First-principles data

Task: estimate the PBEsol result for YTaS$_4$ (space group P2/c).
Answer: mean electron mass 1.29 m_e

Task: estimate the PBEsol result for K$_2$AgBiCl$_6$ (space group Fm$\bar{3}$m).
Answer: mean electron mass 0.37 m_e

Q: What does PBE give for ScAlGaN$_3$ (space group P3m1)?
A: The mean electron mass is 0.48 m_e.

Q: What does PW91 give for MgZnSSe (space group Pmm2)?
A: The mean electron mass is 0.17 m_e.

Task: estimate the revPBE+D3 result for 3C-silicon carbide (space group F$\bar{4}$3m) ((110) in-plane biaxial strain of +2%).
Answer: mean electron mass 0.30 m_e
In the lab, unstrained SiC (zincblende, F-43m) shows an electron mass of 0.31 m_e.

Q: What does PBE give for B$_2$NP (space group P$\bar{4}$m2)?
A: The mean electron mass is 0.29 m_e.

Q: What does LDA give for CdZnS$_2$ (space group P$\bar{4}$m2) (under 2 GPa pressure)?
A: The mean electron mass is 0.14 m_e.

Q: What does PBE give for sphalerite zinc(II) selenide (under 0.5 GPa pressure)?
A: The mean electron mass is 0.09 m_e.
In experiments on ZnSe (F-43m) at ambient pressure, the electron mass is 0.145 m_e (single crystal, polaron mass, cyclotron resonance).

Q: What does PBE give for cubic rubidium telluride?
A: The mean electron mass is 0.30 m_e.

Task: estimate the rSCAN result for wurtzite CdSe (space group P63mc) (at 4 GPa).
Answer: mean electron mass 0.10 m_e
As measured, CdSe (wurtzite, P63mc) at ambient pressure has an electron mass of 0.13 m_e (300 K).

Task: estimate the PBEsol+D3(BJ) result for T2-MgAl$_2$C$_2$ (ε_[11$\bar{2}$0] = +2%, uniaxial).
Answer: mean electron mass 0.36 m_e

Task: estimate the revTPSS result for ringwoodite (magnesium orthosilicate) (under 7.5 GPa pressure).
Answer: mean electron mass 0.38 m_e